Calculated properties

When CuPb2As3 (Cc, no. 9) (+3% isotropic strain within the (010) plane) is calculated with HSE06, the computed band gap is 0.0 eV.
We ran PBEsol on Sr5Ga (P4/mmm, no. 123) (keeping the Ca5Ga lattice) and found that its bulk resistivity at room temperature is 82 micro-ohm cm.
We ran HSE06 on Ti2InN (R-3m, no. 166) and found that its atomic volume is 14 Å³/atom.
We ran PBEsol on Hf2Mo3Cr (R-3m, no. 166) and found that its DOS near EF (about ±0.4 eV) is 0.633 states/eV per atom.
When TaMo5 (Cmmm, no. 65) (+2% (001) biaxial strain, out-of-plane dimension fixed) is calculated with HSE06, the DOS near EF (about ±0.2 eV) is 0.404 states/eV per atom, the elastic strain energy is 22.85 meV atom⁻¹ and the mean in-plane stress (negative in compression) is 11.25 GPa.
When Ag4AuSn (C2, no. 5) (under uniaxial strain of -1.2% in the [001] direction) is calculated with BEEF-vdW, the DOS near EF (about ±0.2 eV) is 0.293 states/eV per atom, the elastic strain energy is 0.660 meV atom⁻¹ and the uniaxial stress σ (positive in tension) is -0.826 GPa.
When Ti3ZnN (Pm-3m, no. 221) is calculated with WC, the DOS near EF (about ±0.2 eV) is 0.699 states/eV per atom.
We ran PBEsol on Ca2AuO2Cl (R-3m) and found that its lowest Γ-point phonon frequency excluding acoustic modes (imaginary reported as negative) is 75.90 cm⁻¹, its average high-frequency dielectric constant is 4.232, its κl,avg (300 K) is 4.042 W m⁻¹ K⁻¹, its phonon thermal conductivity κph in the plane normal to c at 300 K is 4.574 W m⁻¹ K⁻¹, its κL along the c axis at 300 K is 2.978 W m⁻¹ K⁻¹ and its average κL at 300 K (isotopically pure) is 4.082 W m⁻¹ K⁻¹.
We ran PBEsol on RbYSeTe (R3m, no. 160) and found that its elastic modulus C13 is 20.99 GPa, its elastic modulus C33 is 59.66 GPa, its elastic modulus C44 is 22.35 GPa, its Poisson's ratio (Voigt–Reuss–Hill average) is 0.248, its longitudinal sound speed in the polycrystalline material is 3.575 km/s and its transverse sound velocity vt of the polycrystalline aggregate is 2.070 km/s.
We ran MS-PBEl on Nb2Cu (P4/nmm, no. 129) and found that its DOS near EF (about ±0.2 eV) is 0.755 states/eV per atom.
We ran HSE06 on Sr3Se2Te (P-3m1, no. 164) and found that its computed band gap is 2.5 eV.
When Rb2VF4 (I4/mmm, no. 139) (+1% (001) biaxial strain, out-of-plane dimension fixed) is calculated with PBEsol+DMFT, the largest long-lived d-shell local moment in the paramagnetic state is 2.982 Bohr magnetons and the maximum equal-time d-shell moment is 3.013 Bohr magnetons.